DFT results

| Formula | Symmetry | Case | Method | Remark | Result |
|---|---|---|---|---|---|
| Sr5NbN4F2 | Amm2 | - | HSE06 | - | calculated lowest direct bandgap 1.34 eV |
| Rh2CrSi | I4/mmm | - | r2SCAN+SOC | - | orbital moment of Cr for c-axis magnetisation 0.006 μ_B; Cr orbital moment for magnetization along the a axis 0.017 μ_B |
| Al6(BO3)5F3 | P63/m | holes | r2SCAN+SOC | The holes are so heavy that they may hop rather than move in bands, which the calculation assumes | (S²σ/τ)_max at T = 600 K 13 ×10¹⁰ W/(m K² s); (S²σ/τ)_max at T = 900 K 13 ×10¹⁰ W/(m K² s) |
| Co2Rh4Ir5 | C2/m | - | r2SCAN | - | asymmetry parameter of the electric field gradient at Co 0.19 |
| Li2Ti6O13 | C2/m | - | r2SCAN | - | rms vibrational amplitude of O in the a direction at 298 K 0.082 Å; √⟨u_b²⟩ of O at 298 K 0.093 Å; r.m.s. amplitude of thermal vibration of O along the c-axis at T = 298 K 0.081 Å |
| CsCa(CO3)F | P-62m | at 300 K | r2SCAN | - | frequency below which phonons contribute 50% of κL in 100 nm grains 69 cm⁻¹ |
| CaSb2Te4 | R-3m | hole transport | r2SCAN+SOC | The undoped crystal's own electrons and holes change the coefficient by 10 μV/K or more up to 10¹⁸ per cm³ at 600 K and up to 10¹⁹ at 900 K, and the second set's often at heavier doping and lower temperature too. Those values, of which some even have their sign reversed, hang on the gap, and on giving electrons and holes the same relaxation time. r2SCAN usually makes a gap too narrow. HSE06 gives these bands a gap of 0.53 eV | (S²σ/τ)_max at T = 600 K 8.4 ×10¹⁰ W/(m K² s); (S²σ/τ)_max at T = 900 K 17 ×10¹⁰ W/(m K² s) |
| takedaite (Ca3(BO3)2) | - | substitutional N impurity at the O site | r2SCAN with HSE06 band edges | - | ε(+/2+) − Ev 0.48 eV |
| TaRuIrPt | Pmmm | - | r2SCAN | - | asymmetry parameter of the electric field gradient at Ta 0.74; principal component of the electric field gradient at the ruthenium site -2.37 ×10²¹ V/m² |
| CrPd6Pt2 | P-1 | - | r2SCAN | - | principal component of the electric field gradient at the chromium site -0.59 ×10²¹ V/m²; asymmetry parameter of the electric field gradient at Cr 0.59; magnitude of the Cr quadrupole coupling constant 2.15 MHz; principal component of the electric field gradient at the platinum site 3.14 ×10²¹ V/m²; asymmetry parameter of the electric field gradient at Pt 0.93 |
| Tl2CeNp2S6 | C2/m | - | r2SCAN+rVV10 | - | magnitude of ms(Ce) with SOC 0.63 μ_B; magnitude of ms(Np) with SOC 3.27 μ_B; total spin moment (SOC included) 7.72 μB per formula unit |
| cubic CdS(110)/cubic CdSe(110) junction | - | - | r2SCAN+rVV10 with HSE06 band edges | this method missed its lab check | valence-band offset (CdS minus CdSe) -0.53 eV; conduction-band offset (CdS minus CdSe) 0.19 eV |
| Ti2PdPtZn4 | P-4m2 | - | r2SCAN | - | asymmetry parameter of the electric field gradient at Pt 0.00 |
| CaAu4Zn9 | I4/mcm | - | r2SCAN | - | principal component of the electric field gradient at the gold site -11.3 ×10²¹ V/m²; asymmetry parameter of the electric field gradient at Au 0.01 |
| FrEu2Cr2F11 | I4/mmm | - | r2SCAN+U | - | paramagnetic Curie–Weiss temperature -8.9 K |
| Ba2AuAl4Ge3 | P-4m2 | - | r2SCAN | - | principal component of the electric field gradient at the gold site -24.5 ×10²¹ V/m²; asymmetry parameter of the electric field gradient at Au 0.00 |
| K2NaCeF8 | I-4m2 | - | r2SCAN | - | spin-wave stiffness constant D 234 meV Å²; A_exch 0.48 pJ/m |
| CaAu2SnSe4 | I222 | Mössbauer hyperfine parameters of 197Au | r2SCAN+rVV10 | - | quadrupolar splitting for Au -4.69 mm/s; principal component of the electric field gradient at the gold site -44.2 ×10²¹ V/m²; asymmetry parameter of the electric field gradient at Au 0.02 |
| Ni-Zr-Cu amorphous alloy (34 at.% Zr and 7 at.% Cu, balance Ni) | - | - | r2SCAN | a learned potential made the glass; the density missed its lab check | Young's modulus E 91.097 GPa; mean coordination by solid-angle shells 11.883; mean bond length by solid-angle shells 2.761 Å |
| SrFeTeO6 | C2 | - | r2SCAN+SOC | - | Fe orbital magnetic moment (spin quantization axis along [4 0 −3]) 0.001 μ_B; Fe orbital moment for magnetization along [0.82 0 1] 0.015 μ_B |
| Ca2BiGaO6 | P21/c | holes | HSE06+SOC | - | S (600 K, doping 1e+18 cm⁻³) 851 μV K⁻¹; S (600 K, doping 1e+19 cm⁻³) 653 μV K⁻¹; S (600 K, doping 1e+20 cm⁻³) 454 μV K⁻¹; S (600 K, doping 1e+21 cm⁻³) 258 μV K⁻¹ |
| EuICl | Pnma | - | r2SCAN+U | - | paramagnetic Curie–Weiss temperature 2.8 K |
| Ni2Rh5Pt2 | C2/m | - | r2SCAN+SOC | - | orbital magnetic moment of platinum with spins along the b axis 0.055 μ_B; Ni orbital moment for magnetization along [1 0 0.83] 0.050 μ_B; Pt orbital moment for magnetization along [1 0 0.83] 0.078 μ_B |
| Co6RhPt | P-6m2 | - | r2SCAN | - | principal component of the electric field gradient at the platinum site 0.58 ×10²¹ V/m²; asymmetry parameter of the electric field gradient at Pt 0.00 |